Simulation summary

Calculations on V_O near the a-Al2O3/a-SiO2 interface (2.6 Å into the a-Al2O3 from interface 1) with HISS (remark: one site in one model; the glass itself may hold the carrier; the same calculation in HSE06 missed its lab check) yield a (0/-2) charge transition level above the VBM of amorphous Al2O3 of 6.33 eV.